Calculated properties

Q: What does r2SCAN+rVV10 give for MnNiAs in P-62m?
A: The formation energy is -0.41 eV per atom.